Computed values

r2SCAN+rVV10 run on LiCl(100) on top of SrSiO3(11-1) finished: work of separation W_sep = 0.527 J/m2, shortest distance across the interface = 1.80 Å, interface dipole (ID) = 0.165 eV
r2SCAN+rVV10 run on NbSe2(0001) on top of BeSe(100), coincidence cell 3 (remark: this method failed a lab check: work of separation) finished: work of separation W_sep = 0.383 J/m2
HSE06 with spin–orbit coupling run on junction between GaP and Al0.8125Ga0.1875As0.1875P0.8125, pseudomorphic on GaP(001) finished: conduction band offset (Al0.8125Ga0.1875As0.1875P0.8125 relative to GaP) = -0.482 eV, valence band offset (GaP relative to Al0.8125Ga0.1875As0.1875P0.8125) = 0.307 eV, calculated band gap Eg of GaP = 2.22 eV, calculated band gap Eg of Al0.8125Ga0.1875As0.1875P0.8125 = 2.04 eV
r2SCAN+rVV10 run on trigonal Pr2O3(0001) on top of LiH(100) finished: work of separation W_sep = 0.661 J/m2, shortest distance across the interface = 1.95 Å, interface dipole (ID) = -0.232 eV
HSE06 with spin–orbit coupling run on junction between Hg0.0625Cd0.375Mg0.5625S and Cd0.4375Mg0.5625S0.875Te0.125, pseudomorphic on Cd0.4375Mg0.5625S(001) finished: conduction band offset (Cd0.4375Mg0.5625S0.875Te0.125 relative to Hg0.0625Cd0.375Mg0.5625S) = 0.0680 eV, valence band offset (Hg0.0625Cd0.375Mg0.5625S relative to Cd0.4375Mg0.5625S0.875Te0.125) = -0.614 eV, calculated band gap Eg of Hg0.0625Cd0.375Mg0.5625S = 3.08 eV, calculated band gap Eg of Cd0.4375Mg0.5625S0.875Te0.125 = 2.53 eV
r2SCAN+rVV10 with HSE06 band edges run on Be2C(111)/InSb(111)A heterostructure finished: valence band offset (Be2C relative to InSb) = -0.344 eV, conduction band offset (Be2C relative to InSb) = 1.35 eV
r2SCAN+rVV10 with HSE06 band edges run on ZnSe(100)/Pb2ZrTiO6(110) [perovskite (100)] heterostructure finished: valence band offset (ZnSe relative to Pb2ZrTiO6) = 0.676 eV
r2SCAN+rVV10 run on Ge2Sb2Te5(0001) on top of CaMg2N2(0001) finished: work of separation W_sep = 0.500 J/m2, shortest distance across the interface = 3.03 Å, interface dipole (ID) = 0.816 eV
r2SCAN+rVV10 run on Be(0001) on top of Sc2O2S(0001) finished: shortest distance across the interface = 1.65 Å, interface dipole (ID) = 1.70 eV
DFT-r2SCAN run on chalcopyrite BeSiAs2 (I-42d) finished: ion-clamped dielectric constant (r²SCAN) = 9.63
r2SCAN with HSE06 band edges run on Sn/AlP(001) (remark: this method failed a lab check: a barrier's change between two contacts on one III–V crystal; this method failed a lab check: a barrier's change between two nitrides or other such compounds on Si or Ge) finished: n-type barrier height = 0.562 eV, p-type barrier height = 1.70 eV
HSE06 with r2SCAN's spin-orbit shift run on vertical GeS/PdS2 heterostructure of monolayers finished: calculated band gap Eg of PdS2 = 2.21 eV, calculated band gap Eg of GeS = 2.38 eV